Relaxed structures from a DFT study of Mo at the Σ9 (114)[1-10] symmetric tilt grain boundary in fcc Rh

They can include metastable forms and reference structures, such as a clean host or a free molecule. Learned potentials proposed many of the starting structures, and made any amorphous part.

A slab (MoRh215, net moment 4.2 μB), relaxed in r2SCAN with the first 32 atoms held:
216
Lattice="10.7498 0 0 5.3749 11.4019 0 0 0 37.09" pbc="T T F"
Rh 3.36 7.096 17.914
Rh 6.048 7.096 17.914
Rh 8.735 7.096 17.914
Rh 11.423 7.096 17.914
Rh 2.017 0.627 18.522
Rh 4.704 0.627 18.522
Rh 7.391 0.627 18.522
Rh 10.079 0.627 18.522
Rh 4.704 5.004 19.015
Rh 7.391 5.004 19.015
Rh 10.079 5.004 19.015
Rh 12.767 5.004 19.015
Rh 4.704 8.548 19.587
Rh 7.391 8.548 19.587
Rh 10.079 8.548 19.587
Rh 12.767 8.548 19.587
Rh 3.36 2.859 19.709
Rh 6.048 2.859 19.709
Rh 8.735 2.859 19.709
Rh 11.423 2.859 19.709
Rh 6.048 10.693 20.263
Rh 8.735 10.693 20.263
Rh 11.423 10.693 20.263
Rh 14.11 10.693 20.263
Rh 3.36 6.315 20.772
Rh 6.048 6.315 20.772
Rh 8.735 6.315 20.772
Rh 11.423 6.315 20.772
Rh 2.017 1.376 21.355
Rh 4.704 1.376 21.355
Rh 7.391 1.376 21.355
Rh 10.079 1.376 21.355
Rh 3.361 5.947 6.498
Rh 6.048 5.947 6.498
Rh 8.736 5.947 6.498
Rh 11.423 5.947 6.498
Rh 3.361 3.238 7.383
Rh 6.048 3.238 7.383
Rh 8.735 3.238 7.383
Rh 11.423 3.238 7.383
Rh 4.704 7.885 7.695
Rh 7.391 7.885 7.695
Rh 10.079 7.885 7.695
Rh 12.766 7.885 7.695
Rh 2.017 0.885 7.955
Rh 4.705 0.884 7.955
Rh 7.392 0.884 7.955
Rh 10.079 0.884 7.955
Rh 4.705 5.326 8.581
Rh 7.392 5.326 8.581
Rh 10.08 5.326 8.581
Rh 12.767 5.326 8.581
Rh 6.048 9.923 8.885
Rh 8.736 9.923 8.885
Rh 11.423 9.923 8.885
Rh 14.111 9.923 8.885
Rh 2.017 2.855 9.573
Rh 4.705 2.855 9.573
Rh 7.392 2.855 9.573
Rh 10.08 2.855 9.573
Rh 6.049 7.319 9.897
Rh 8.736 7.319 9.897
Rh 11.424 7.319 9.897
Rh 14.111 7.319 9.897
Rh 2.017 0.31 10.415
Rh 4.704 0.31 10.415
Rh 7.392 0.31 10.415
Rh 10.079 0.31 10.415
Rh 3.361 4.776 10.81
Rh 6.048 4.776 10.811
Rh 8.736 4.776 10.811
Rh 11.423 4.776 10.81
Rh 4.705 9.212 11.216
Rh 7.393 9.212 11.216
Rh 10.08 9.212 11.216
Rh 12.767 9.212 11.216
Rh 3.361 2.223 11.752
Rh 6.048 2.223 11.752
Rh 8.736 2.223 11.752
Rh 11.423 2.223 11.752
Rh 4.705 6.691 12.119
Rh 7.392 6.691 12.119
Rh 10.079 6.691 12.119
Rh 12.767 6.691 12.119
Rh 6.048 11.081 12.632
Rh 8.736 11.081 12.632
Rh 11.423 11.081 12.633
Rh 14.11 11.081 12.632
Rh 2.017 4.149 13.04
Rh 4.705 4.149 13.04
Rh 7.392 4.149 13.04
Rh 10.08 4.149 13.04
Rh 6.048 8.592 13.503
Rh 8.736 8.592 13.503
Rh 11.423 8.592 13.503
Rh 14.111 8.592 13.503
Rh 2.017 1.558 13.975
Rh 4.704 1.558 13.975
Rh 7.392 1.558 13.975
Rh 10.079 1.558 13.975
Rh 3.36 6.081 14.351
Rh 6.048 6.081 14.351
Rh 8.735 6.081 14.351
Rh 11.422 6.081 14.351
Rh 7.393 10.46 14.944
Rh 10.08 10.46 14.944
Rh 12.767 10.46 14.943
Rh 15.455 10.46 14.944
Rh 3.361 3.477 15.217
Rh 6.048 3.476 15.217
Rh 8.736 3.476 15.217
Rh 11.423 3.477 15.217
Rh 4.704 7.989 15.782
Rh 7.391 7.989 15.783
Rh 10.079 7.989 15.782
Rh 12.766 7.989 15.782
Rh 0.673 0.944 16.233
Rh 3.361 0.944 16.233
Rh 6.048 0.943 16.233
Rh 8.735 0.943 16.233
Rh 4.704 5.369 16.478
Rh 7.391 5.369 16.479
Rh 10.079 5.369 16.478
Rh 12.766 5.369 16.478
Rh 2.017 2.934 17.414
Rh 4.705 2.935 17.415
Rh 7.392 2.935 17.415
Rh 10.08 2.935 17.415
Rh 6.047 9.838 17.382
Rh 8.736 9.838 17.382
Rh 11.422 9.837 17.381
Rh 14.11 9.837 17.382
Rh 2.016 4.142 21.914
Rh 4.705 4.139 21.913
Rh 7.391 4.139 21.916
Rh 10.077 4.138 21.912
Rh 6.047 8.631 21.877
Rh 8.736 8.631 21.877
Rh 11.424 8.629 21.875
Rh 14.109 8.629 21.875
Rh 6.047 11.064 22.812
Rh 8.735 11.064 22.811
Rh 11.423 11.061 22.811
Rh 14.108 11.061 22.811
Rh 4.701 6.649 23.066
Rh 10.082 6.649 23.066
Rh 12.766 6.648 23.072
Rh 7.391 6.651 23.068
Rh 3.359 2.278 23.47
Rh 6.047 2.279 23.476
Rh 8.735 2.278 23.476
Rh 11.423 2.278 23.469
Rh 4.71 9.164 24.066
Rh 7.391 9.172 24.08
Rh 10.072 9.164 24.066
Rh 12.766 9.17 24.084
Rh 3.364 4.752 24.346
Rh 6.05 4.755 24.345
Rh 8.734 4.755 24.345
Rh 11.42 4.752 24.346
Rh 2.016 0.365 24.939
Rh 4.71 0.364 24.94
Rh 7.391 0.366 24.938
Rh 10.072 0.364 24.941
Rh 6.045 7.273 25.341
Rh 8.737 7.273 25.341
Rh 11.424 7.272 25.346
Rh 14.108 7.272 25.346
Rh 2.016 2.865 25.748
Rh 4.7 2.887 25.741
Rh 10.083 2.887 25.741
Rh 7.391 2.871 25.756
Rh 6.043 9.848 26.275
Rh 8.739 9.848 26.276
Rh 11.436 9.853 26.28
Rh 14.096 9.853 26.281
Rh 4.705 5.38 26.629
Rh 7.391 5.375 26.626
Rh 10.077 5.38 26.629
Rh 12.766 5.355 26.609
Rh 0.666 0.958 27.148
Rh 3.367 0.958 27.148
Rh 6.063 0.945 27.168
Rh 8.719 0.945 27.167
Rh 4.701 7.896 27.57
Rh 7.39 7.899 27.564
Rh 10.08 7.896 27.57
Rh 12.765 7.921 27.58
Rh 3.364 3.461 27.977
Rh 6.049 3.466 27.984
Rh 8.733 3.466 27.984
Rh 11.418 3.462 27.978
Rh 7.392 10.469 28.469
Rh 10.104 10.463 28.479
Rh 15.429 10.463 28.479
Mo 12.767 10.403 28.591
Rh 3.351 6.027 28.901
Rh 11.432 6.027 28.901
Rh 6.042 6.053 28.925
Rh 8.741 6.053 28.925
Rh 2.017 1.621 29.417
Rh 4.71 1.625 29.425
Rh 7.392 1.623 29.414
Rh 10.074 1.625 29.425
Rh 6.061 8.575 29.724
Rh 8.723 8.575 29.724
Rh 11.412 8.552 29.747
Rh 14.121 8.553 29.748
Rh 2.017 4.138 30.096
Rh 4.705 4.152 30.096
Rh 7.392 4.184 30.098
Rh 10.078 4.152 30.096
Rh 6.058 11.104 30.586
Rh 8.725 11.104 30.585
Rh 11.425 11.121 30.612
Rh 14.108 11.121 30.611

A slab (MoRh215, net moment 4.2 μB), relaxed in r2SCAN with the first 32 atoms held:
216
Lattice="10.7498 0 0 5.3749 11.4019 0 0 0 37.09" pbc="T T F"
Rh 3.36 7.096 17.914
Rh 6.048 7.096 17.914
Rh 8.735 7.096 17.914
Rh 11.423 7.096 17.914
Rh 2.017 0.627 18.522
Rh 4.704 0.627 18.522
Rh 7.391 0.627 18.522
Rh 10.079 0.627 18.522
Rh 4.704 5.004 19.015
Rh 7.391 5.004 19.015
Rh 10.079 5.004 19.015
Rh 12.767 5.004 19.015
Rh 4.704 8.548 19.587
Rh 7.391 8.548 19.587
Rh 10.079 8.548 19.587
Rh 12.767 8.548 19.587
Rh 3.36 2.859 19.709
Rh 6.048 2.859 19.709
Rh 8.735 2.859 19.709
Rh 11.423 2.859 19.709
Rh 6.048 10.693 20.263
Rh 8.735 10.693 20.263
Rh 11.423 10.693 20.263
Rh 14.11 10.693 20.263
Rh 3.36 6.315 20.772
Rh 6.048 6.315 20.772
Rh 8.735 6.315 20.772
Rh 11.423 6.315 20.772
Rh 2.017 1.376 21.355
Rh 4.704 1.376 21.355
Rh 7.391 1.376 21.355
Rh 10.079 1.376 21.355
Rh 3.361 5.947 6.498
Rh 6.048 5.947 6.498
Rh 8.736 5.947 6.498
Rh 11.423 5.947 6.498
Rh 3.36 3.238 7.383
Rh 6.048 3.238 7.383
Rh 8.735 3.238 7.383
Rh 11.423 3.238 7.383
Rh 4.704 7.885 7.695
Rh 7.391 7.885 7.696
Rh 10.079 7.885 7.695
Rh 12.766 7.885 7.696
Rh 2.017 0.884 7.955
Rh 4.704 0.884 7.955
Rh 7.392 0.884 7.955
Rh 10.079 0.884 7.955
Rh 4.705 5.326 8.581
Rh 7.392 5.326 8.581
Rh 10.08 5.326 8.581
Rh 12.767 5.326 8.581
Rh 6.048 9.923 8.885
Rh 8.736 9.923 8.885
Rh 11.423 9.923 8.885
Rh 14.111 9.923 8.885
Rh 2.017 2.854 9.573
Rh 4.705 2.854 9.573
Rh 7.392 2.854 9.573
Rh 10.079 2.854 9.573
Rh 6.049 7.318 9.897
Rh 8.736 7.318 9.897
Rh 11.423 7.318 9.897
Rh 14.111 7.318 9.897
Rh 2.017 0.31 10.415
Rh 4.705 0.31 10.415
Rh 7.392 0.31 10.415
Rh 10.079 0.31 10.415
Rh 3.361 4.776 10.81
Rh 6.048 4.776 10.81
Rh 8.736 4.776 10.81
Rh 11.423 4.776 10.81
Rh 4.705 9.212 11.216
Rh 7.393 9.212 11.216
Rh 10.08 9.212 11.216
Rh 12.767 9.212 11.216
Rh 3.361 2.223 11.752
Rh 6.048 2.223 11.752
Rh 8.736 2.223 11.752
Rh 11.423 2.223 11.752
Rh 4.705 6.691 12.119
Rh 7.392 6.691 12.119
Rh 10.079 6.691 12.119
Rh 12.767 6.691 12.119
Rh 6.048 11.081 12.632
Rh 8.736 11.081 12.632
Rh 11.423 11.081 12.632
Rh 14.11 11.081 12.632
Rh 2.017 4.149 13.04
Rh 4.705 4.149 13.04
Rh 7.392 4.149 13.04
Rh 10.08 4.149 13.04
Rh 6.048 8.592 13.503
Rh 8.736 8.592 13.502
Rh 11.423 8.592 13.503
Rh 14.111 8.592 13.502
Rh 2.017 1.558 13.975
Rh 4.704 1.558 13.975
Rh 7.392 1.558 13.975
Rh 10.079 1.558 13.975
Rh 3.36 6.081 14.351
Rh 6.048 6.081 14.351
Rh 8.735 6.081 14.351
Rh 11.422 6.081 14.351
Rh 7.393 10.46 14.943
Rh 10.08 10.46 14.943
Rh 12.767 10.46 14.943
Rh 15.455 10.46 14.943
Rh 3.361 3.476 15.217
Rh 6.048 3.476 15.217
Rh 8.736 3.476 15.217
Rh 11.423 3.476 15.217
Rh 4.704 7.988 15.782
Rh 7.392 7.988 15.782
Rh 10.079 7.989 15.782
Rh 12.766 7.989 15.782
Rh 0.673 0.943 16.233
Rh 3.361 0.943 16.234
Rh 6.048 0.943 16.233
Rh 8.735 0.943 16.234
Rh 4.704 5.368 16.479
Rh 7.391 5.368 16.479
Rh 10.079 5.368 16.479
Rh 12.766 5.368 16.479
Rh 2.017 2.934 17.415
Rh 4.705 2.934 17.415
Rh 7.392 2.934 17.415
Rh 10.079 2.934 17.415
Rh 6.047 9.837 17.381
Rh 8.735 9.837 17.382
Rh 11.422 9.838 17.383
Rh 14.11 9.837 17.382
Rh 2.016 4.137 21.923
Rh 4.705 4.141 21.918
Rh 7.389 4.141 21.917
Rh 10.078 4.138 21.922
Rh 6.048 8.628 21.875
Rh 8.735 8.628 21.875
Rh 11.423 8.628 21.876
Rh 14.11 8.628 21.875
Rh 6.047 11.059 22.811
Rh 8.732 11.062 22.809
Rh 11.422 11.061 22.81
Rh 14.112 11.062 22.809
Rh 4.704 6.643 23.066
Rh 7.391 6.643 23.066
Rh 10.077 6.646 23.07
Rh 12.767 6.646 23.07
Rh 3.368 2.281 23.457
Rh 6.048 2.281 23.477
Rh 8.727 2.281 23.457
Rh 11.423 2.275 23.481
Rh 4.703 9.173 24.074
Rh 7.392 9.172 24.074
Rh 10.079 9.171 24.076
Rh 12.766 9.171 24.076
Rh 3.358 4.752 24.361
Rh 6.048 4.757 24.365
Rh 8.738 4.752 24.361
Rh 11.423 4.753 24.351
Rh 2.011 0.365 24.939
Rh 4.701 0.367 24.935
Rh 7.395 0.367 24.935
Rh 10.084 0.365 24.94
Rh 6.048 7.268 25.341
Rh 8.727 7.281 25.332
Rh 11.422 7.267 25.339
Rh 14.118 7.28 25.332
Rh 2.008 2.877 25.759
Rh 4.701 2.876 25.761
Rh 7.394 2.876 25.761
Rh 10.087 2.877 25.759
Rh 6.048 9.817 26.267
Rh 8.731 9.847 26.273
Rh 11.422 9.843 26.272
Rh 14.114 9.847 26.273
Rh 4.697 5.373 26.635
Rh 7.398 5.373 26.635
Rh 10.094 5.362 26.649
Rh 12.75 5.362 26.648
Rh 6.048 0.964 27.15
Rh 0.673 1.006 27.166
Rh 3.359 0.961 27.15
Rh 8.736 0.961 27.15
Rh 4.697 7.886 27.571
Rh 7.396 7.886 27.57
Rh 10.08 7.894 27.565
Rh 12.763 7.894 27.565
Rh 3.329 3.46 27.992
Rh 6.047 3.466 27.991
Rh 8.765 3.46 27.992
Mo 11.422 3.477 28.056
Rh 7.387 10.463 28.472
Rh 10.076 10.467 28.471
Rh 12.77 10.467 28.471
Rh 15.46 10.463 28.472
Rh 3.356 6.037 28.927
Rh 6.048 6.033 28.916
Rh 8.74 6.037 28.928
Rh 11.423 6.049 28.907
Rh 2.005 1.611 29.424
Rh 4.697 1.616 29.428
Rh 7.4 1.616 29.428
Rh 10.092 1.611 29.424
Rh 6.048 8.565 29.723
Rh 8.739 8.57 29.723
Rh 11.423 8.594 29.737
Rh 14.107 8.57 29.723
Rh 4.713 4.135 30.1
Rh 7.383 4.135 30.1
Rh 2.012 4.157 30.124
Rh 10.083 4.157 30.124
Rh 6.048 11.084 30.601
Rh 8.746 11.061 30.609
Rh 11.423 11.109 30.592
Rh 14.1 11.06 30.609
